Within transition-state theory on r2SCAN+rVV10, the reaction Si-O + NH3 → Si-NH2 + H-O of one molecule with one Si-O bond in a-TiSi2O6 (attack on Si bonded to 4 O, cleaving one typical 1.61 Å bond to O that bridges 2 Si at 134°) (remark: not checked against measurements; a learned potential made the glass; other bonds change too; the search is unsure in glasses with a metal; the attacked bond doesn't fully break; counted from a lower form of the glass; no tunnelling or back reaction) is found to have a common logarithm of the rate per bond in s⁻¹ at sorption equilibrium with 1 bar of gas at 400 °C of -9.0 and a common logarithm of the rate per bond in s⁻¹ at sorption equilibrium with 1 bar of gas at 900 °C of -3.0.